First-principles data

Task: estimate the r2SCAN meta-GGA result for B_Si + H near the SiO2/Si(001) interface (model 2) (d_int = 0.6 Å (in a-SiO2, from interface #1)) (remark: one site in one model; not checked against measurements).
Answer: passivation energy E_pass vs. molecular H2 (EF = Ev + Eg/2 of Si, exothermic if negative) -0.76 eV

Q: What does rev-vdW-DF2//r2SCAN+rVV10 give for the reaction Si-H* + SiH2Me2 → Si-SiHMe2* + H2 (ligand exchange on a hydrogen-ended surface) on H/Si(100)-(2×1) with one H at each end of every dimer (cell area 1.18 nm²) (remark: not checked against measurements)?
A: The activation energy Ea measured from the adsorbed state is 2.09 eV, the barrier height measured from the separated reactants is 1.78 eV, the transition-state energy relative to the adsorbed products is 2.16 eV and the overall barrier height including desorption, max(Ej − Ei) over all states i and later states j is 2.09 eV.

Task: estimate the RPBE result for a single phosphorus atom on the (100) face of palladium (remark: not checked against measurements; the program warned about an electronic state; the slab's magnetism may be an artefact).
Answer: ΔE_ads from the free atom (negative = exothermic) -5.811 eV

Task: estimate the r2SCAN ΔSCF result for an O atom (neighbours In at 2.08 Å (which has 5 O), In at 2.15 Å (6 O), In at 2.19 Å (6 O), In at 2.23 Å (6 O)) in a-In-Zn-O (cation ratio In:Zn = 2:1) (no defects, quench #4) (remark: not checked against measurements; a learned potential made the glass).
Answer: O 1s core-level binding energy shift relative to the O average in the defect-free film 0.06 eV

Q: What does binary-encounter-Bethe (BEB) theory on Hartree-Fock orbitals with an ωB97M-V threshold give for gaseous MgCpPh (name: (cyclopentadienyl)(phenyl)magnesium) (remark: not checked against measurements)?
A: The total ionization cross section at an incident electron energy of 10 eV is 0.935 Å², the total ionization cross section at an incident electron energy of 12 eV is 2.77 Å², the total ionization cross section at an incident electron energy of 15 eV is 5.52 Å², the total ionization cross section at an incident electron energy of 20 eV is 10.9 Å², the total ionization cross section at an incident electron energy of 30 eV is 18.8 Å² and the total ionization cross section at an incident electron energy of 50 eV is 25.1 Å².

Task: estimate the ωB97M-V/C-PCM//B3LYP-D4 result for the hydrolysis of the Ge-H bond of GeH2(GeH3)-H (a cluster model of germanium) by water assisted by H3PO4 in aqueous solution (adduct-free direct pathway, 1 M etchant, 3 added explicit waters) (remark: this method missed its lab check; the change with temperature is unreliable; ωB97M-V's barriers for Ge and SiGe are far above those from measured etch rates).
Answer: log10 of the Eyring rate constant per bond (s⁻¹) at 80 °C and 1 M etchant -13.8 and log10 of the Eyring rate constant per bond (s⁻¹) at 160 °C and 1 M etchant -10.5

Q: What does r2SCAN on r2SCAN+rVV10 geometries give for a Cl atom (bonded to Hf, and to 2 Hf of the surface) of intact adsorbed HfCl4 on clean (001)-oriented monoclinic HfO2 surface (at a coverage of 0.95/nm²) (remark: the surface is metastable, as it has a lower form; partly dissociated, with a bond stretched by over 18%; a bond of the surface opens)?
A: The Cl Bader charge (ground state) is -0.70 e, the Q_Bader of Cl (final state, incl. core-hole charge) is 0.00 e and the change in adsorbate Bader electron population from the ground state to the core-hole state (overestimates electron transfer) is 0.20.

Task: estimate the rev-vdW-DF2 result for the reaction Sc(MeCp)3* + H* → Sc(MeCp)2* + MeCpH* on Sc/Si-terminated ScSi(010) (axes c < a < b) (MeCpH: 1-methylcyclopentadiene) (remark: this method puts whole depositions too far uphill; an adsorbed state has a lower form, perhaps behind a barrier).
Answer: ΔE of reaction with adsorbates at infinite separation -0.42 eV

Task: estimate the r2SCAN meta-GGA result for a Ga atom (bonded to 4 O; 3.92 Å from the defect) at an O vacancy (charge +2; the missing O was bonded to 4 In; nearest metals In at 2.2 Å, In at 2.5 Å, In at 2.6 Å, In at 2.7 Å and In at 3.1 Å) in amorphous In-Ga-Zn-O (In:Ga:Zn = 3:1:1) (remark: not checked against measurements; a learned potential made the glass; without the cell's charged background, about 0.2 eV higher per unit of positive charge; with the core hole its sign may differ).
Answer: initial-state Ga 1s core-level shift (CLS) from the mean Ga binding energy in the defect-free film -0.33 eV and Ga 1s binding energy shift without final-state effects, relative to the same atom in the absence of the defect 0.05 eV

Task: estimate the B3LYP-D4/C-PCM result for TS1 of aqueous Si-Si oxidation by HO2⁻ in the Si cluster model Si(SiH3)(OH)2-SiH3 (2 further explicit waters, etchant at 1 mol/L, multistep oxidation; at this point: Si-O forms).
Answer: interatomic distance r(Si-Si) for the bond to the departing group 2.353 Å, imaginary-mode frequency νi (magnitude) 55 cm^-1, interatomic distance r(Si-O) for the developing bond 2.376 Å and angle between the incoming and leaving groups at the reaction center 77 degrees

Task: estimate the HSE06 hybrid DFT result for a complex of a N atom occupying an O lattice site and a Zn-on-Ga antisite defect in ZnGaInO4 (P2/m) (ordered-cation cell, O site, neighbours 2 Ga + 2 Zn, d_avg = 1.99 Å, M = 2 μB (q = +2), M = 1 μB (q = +1), metastable at q = +2) (remark: one charge is never the lowest (negative U); such values missed their lab check).
Answer: ΔE_rel at q = +2, initial geometry q = +1 1.23 eV, mean number of phonons emitted (Huang–Rhys factor) on relaxing in charge state +2 from the charge +1 geometry 47, effective phonon energy ħΩ in charge state +2, along the +2/+1 configuration coordinate 22 meV, ΔE_rel at q = +1, initial geometry q = +2 1.44 eV, mean number of phonons emitted (Huang–Rhys factor) on relaxing in charge state +1 from the charge +2 geometry 54 and effective phonon energy ħΩ in charge state +1, along the +2/+1 configuration coordinate 24 meV

Q: What does rev-vdW-DF2 give for the hfac (hexafluoroacetylacetonate) H-loss step Rh(hfac)(CO)2* → Rh(CF3C(O)CC(CF3)O)(CO)2* + H* on Rh(111) precovered with 4.5 C2H5 per nm² (1.57 nm² cell, hfac: hexafluoroacetylacetonate) (remark: the barrier may be too high, as the path starts above the reactants' lowest state)?
A: The stretched C-H bond length in the TS geometry (bond breaking) is 1.50 Å, the transition-state imaginary-mode wavenumber with immobile slab atoms, sign dropped is 801 cm^-1, the net Bader charge on the adsorbate in the activated complex is -1.08 e and the zero-point energy contribution to the forward activation barrier is -0.23 eV.

Task: estimate the HSE06 hybrid DFT result for H_i in a-Ga-Zn-O (Ga:Zn = 1:1) (6 sites averaged, local shell Ga1Zn1) (remark: a learned potential made the glass; not checked against measurements; in r2SCAN it would probably ionise first at some sites; a larger cell would probably lower r2SCAN's barrier at some sites).
Answer: lowest Eb, metal-bound H → OH, single hop, charge -1 1.38 eV

Task: estimate the G0W0@r2SCAN + r2SCAN relaxation energies result for Ir on Ba's site in tetragonal BaTiO3 (P4mm) (remark: the perfect host is probably unstable at 0 K; spin-orbit coupling matters here, and is left out; less sure for a partly filled d or f shell; a charge may not be stable; the host's gap is unsure; a doubtful quasiparticle; not converged with the cell's size; not checked against measurements).
Answer: ε(2+/+) − Ev 1.15 eV

Q: What does r2SCAN meta-GGA give for a free-standing [001] NW (diameter 0.77 nm) of HfAl3 (I4/mmm) (Al3Ti-type (D022), 24 atoms per axial period, composition Al18Hf6, 300 K, transport along the wire) (remark: not checked against measurements; partly reconstructed from the ideal cut; magnetic here, unlike the bulk, perhaps spuriously; functionals differ widely on its moments; its moments gain little, and may vanish with more k-points)?
A: The ballistic Landauer conductance at μ − EF = -0.2 eV is 1.78 G₀, the ballistic Landauer conductance at μ − EF = -0.1 eV is 2.30 G₀, the ballistic Landauer conductance at μ − EF = +0.1 eV is 1.18 G₀ and the ballistic Landauer conductance at μ − EF = +0.2 eV is 1.51 G₀.

Task: estimate the ωB97M-V//ωB97X-D3(BJ) result for the gas-phase dissociation CoCp(CO)(py)⁺ → Co(CO)(py) + Cp⁺ (py: pyridine) (remark: not checked against measurements).
Answer: dissociation energy at 0 K 5.71 eV

Task: estimate the r2SCAN+rVV10 result for TDMAS adsorption on bare Ta(110) (associative (non-dissociative) adsorption at 0.81 nm⁻²) (remark: partly dissociated, with a bond stretched by over 18%; at best metastable, as a reacted form is lower in r2SCAN+rVV10).
Answer: shortest interfacial Si-Ta bond, adsorbate Si to substrate Ta 2.76 Å, shortest interfacial N-Ta bond, adsorbate N to substrate Ta 2.17 Å, largest-magnitude change in Si-N bond length on adsorption (signed) 0.348 Å, largest-magnitude change in C-N bond length on adsorption (signed) 0.021 Å and largest-magnitude change in C-H bond length on adsorption (signed) 0.012 Å

Task: estimate the HSE06 hybrid DFT result for a Ba atom occupying a Zr lattice site in polar orthorhombic ZrO2 (remark: this charge state isn't settled).
Answer: d_min(Ba–O), q = 0 2.45 Å and Δr(Ba) from the lattice site, q = 0 0.45 Å

Task: estimate the HSE06 ΔSCF on r2SCAN geometries result for an O atom (of a hydroxyl; neighbours Zn at 2.04 Å (which has 5 O), Zn at 2.15 Å (3 O), In at 2.51 Å (6 O); H at 0.993 Å; 0.99 Å from the defect) at interstitial H (charge -1; as a hydroxyl; nearest metals Zn at 2.2 Å, Zn at 2.4 Å, Zn at 2.5 Å, In at 3.0 Å and In at 3.1 Å) in amorphous In-Ga-Zn-O (In:Ga:Zn = 3:2:1) (remark: a learned potential made the glass; the structure isn't a minimum in HSE06; it may ionize in a larger cell; metals trap two of the electrons, and in HSE06 such forms are almost never as stable as charge +1; without the cell's charged background, about 0.2 eV higher per unit of positive charge).
Answer: O 1s core-level binding energy shift relative to the O average in the defect-free film 0.49 eV

Task: estimate the rev-vdW-DF2 result for Co(CH3COCHCOCH3)3 adsorbed on the (0001) face of cobalt (acac: acetylacetonate) (remark: this method missed its lab check).
Answer: adsorption energy ΔE_ads (exothermic negative) -2.61 eV and reaction energy to form it from solid cobalt and gaseous CH4, H2O and H2 13.36 eV

Task: estimate the DD-PBE0 + transition-state theory with r2SCAN prefactors result for oxygen vacancy in 1:1:1 amorphous In-Sn-Zn oxide (In:Sn:Zn cation ratio) (per-site values, averaged) (remark: a learned potential made the glass; not checked against measurements; only 9 of 24 sites gave a value; in r2SCAN it would probably ionise first at most sites; a larger cell would probably lower r2SCAN's barrier at most sites).
Answer: log10 of the vacancy hop rate (s⁻¹), lowest-barrier hop, charge state 0, 100 °C -7.5, log10 of the vacancy hop rate (s⁻¹), lowest-barrier hop, charge state 0, 250 °C -1.4 and log10 of the vacancy hop rate (s⁻¹), lowest-barrier hop, charge state 0, 400 °C 2.0

Task: estimate the r2SCAN-D4/SMD//B3LYP-D4 result for Ge–Ge bond cleavage by water in the Ge cluster model Ge(OH)2F-GeH3 in the aqueous phase (associative reaction in pure water with 3 more waters included explicitly) (remark: this method missed its lab check; a structure keeps a stray imaginary mode).
Answer: relative Gibbs energy of the post-reaction complex (25 °C, separated reactants as zero) 22.6 kJ mol⁻¹

Q: What does HSE06 on r2SCAN geometries give for an In atom (bonded to 6 O; 3.80 Å from the defect) at an O vacancy (charge +2; the missing O was bonded to 1 In, 2 Ga and 1 Zn; nearest metals In at 2.0 Å, Ga at 2.3 Å, Zn at 2.4 Å, Ga at 2.4 Å and In at 2.7 Å) in amorphous In-Ga-Zn-O (In:Ga:Zn = 1:3:2) (remark: such values missed their lab check, which had only other elements; a learned potential made the glass; includes a lasting rearrangement of the glass)?
A: The quadrupole coupling constant C_Q of ¹¹⁵In is 170 MHz.

Task: estimate the DD-PBE0 on HSE06 geometries result for a complex of a La atom occupying a Zr lattice site and a Sc atom occupying a Hf lattice site in ZrHfO4 (Pc) (polar orthorhombic phase, Hf and Zr in alternate (001) planes, charge -1, spin 1/2, about C1 symmetry, nucleus: Sc with 7 O at 2.03 to 2.40 Å, part of the defect, 2.09 Å from the atom with the most spin) (remark: not checked against measurements; this charge is never the stable one; the sign means little, as η is near 1).
Answer: scandium-45 quadrupole coupling constant (QCC) -6.42 MHz

Q: What does r2SCAN on HSE06 geometries give for B on Al's site next to interstitial N in wurtzite AlN (P63mc) (charge +1, spin 1, about Cs symmetry) (remark: such values missed their lab check; the ground state is unsure; not corrected for spin contamination)?
A: The spin-spin dipolar zero-field splitting parameter D is 17224 MHz and the spin-spin ZFS parameter abs(ESS) is 189 MHz.

Q: What does r2SCAN+rVV10 give for Nb_5 cluster on the clean GaAs(110) surface (lowest-energy structure found, unreacted with the surface) (remark: this method missed its lab check; an atom lies within the surface; a much lower form counts as reacted only by a slightly stretched bond; a larger cell may hold a lower, longer shape; rests on an intact structure that is metastable against reacting with the surface)?
A: The binding energy of one atom to the rest of the adsorbed cluster, relative to an isolated adatom (positive if bound) is 2.06 eV.

Task: estimate the RPBE on r2SCAN geometries result for vacancy-mediated Re diffusion in ZrC (Fm-3m) (substitutional on the Zr site, paired with a Zr vacancy, chemical potentials limited by the elemental phases or spontaneous vacancy formation, competing compounds neglected) (remark: the same calculation in r2SCAN missed its lab check; a lower path may be missing; diffusion in real samples may be far faster).
Answer: Zr-rich activation energy for diffusion via equilibrium vacancies 10.21 eV and C-rich activation energy for diffusion via equilibrium vacancies 9.34 eV

Task: estimate the HSE06 on r2SCAN geometries result for an O atom (bonded to 3 In and 1 Zn; 3.38 Å from the defect) at an O vacancy (charge 0; the missing O was bonded to 2 In and 2 Zn; nearest metals Zn at 1.6 Å, Zn at 1.7 Å, In at 2.0 Å, In at 2.3 Å and Ga at 3.3 Å) in amorphous In-Ga-Zn-O (In:Ga:Zn = 5:1:3) (remark: such values missed their lab check; a learned potential made the glass; the structure isn't a minimum in HSE06).
Answer: C_Q (e²qQ/h) of ¹⁷O 2.09 MHz

Task: estimate the harmonic transition-state theory on optB88-vdW//rev-vdW-DF2 result for the reaction CoCl2* + Si* → CoCl* + SiCl* on Si-terminated CoSi2(111) precovered with 16.1 Si per nm² (supercell area of 1.12 nm²) (remark: the same calculation in rev-vdW-DF2 missed its lab check on clean surfaces' barriers; it may split as it lands; the barrier may be too low, as DFT didn't follow the whole path; DFT didn't follow the whole path).
Answer: 200 °C forward rate constant per site at unit coverages, log10(k/s⁻¹) 10.1, 300 °C forward rate constant per site at unit coverages, log10(k/s⁻¹) 10.6 and 400 °C forward rate constant per site at unit coverages, log10(k/s⁻¹) 11.0

Q: What does LAK ΔSCF on r2SCAN geometries give for an O atom (of a hydroxyl; neighbours Ga at 1.90 Å (which has 4 O), Zn at 2.04 Å (4 O), Zn at 2.26 Å (5 O); H at 1.011 Å; 1.01 Å from the defect) at interstitial H (charge +1; as a hydroxyl; nearest metals Zn at 2.3 Å, Zn at 2.5 Å, Ga at 2.6 Å, Zn at 2.8 Å and Zn at 2.9 Å) in amorphous Ga-Zn oxide (Ga:Zn = 1:2) (remark: a learned potential made the glass; without the cell's charged background, about 0.2 eV higher per unit of positive charge)?
A: The O 1s core-level binding energy shift relative to the O average in the defect-free film is 1.18 eV.

Q: What does rev-vdW-DF2 give for the reaction Ir(C2H4)2(Cp)* + O* → Ir(cyclo[CCHCHCHCH])(C2H4)2* + OH* on Ir(111) precovered with 5.0 O per nm² (1.61 nm² cell) (remark: this method missed its lab check on clean surfaces' barriers; a lower path, on which other bonds change too, may exist)?
A: The energy barrier measured from the isolated adsorbed reactants is 0.59 eV.

Task: estimate the LC-ωPBE-D3(BJ)/SMD//B3LYP-D4 result for Si-O bond breaking by H2O in the water-solvated Si(OSiH3)2(OH)-OH cluster model of SiO2 (associative reaction in pure water with 3 more waters included explicitly) (remark: this method missed its lab check; the change with temperature is unreliable).
Answer: log10 of the Eyring rate constant per bond (s⁻¹) in pure water at 80 °C -2.0 and log10 of the Eyring rate constant per bond (s⁻¹) in pure water at 160 °C -1.2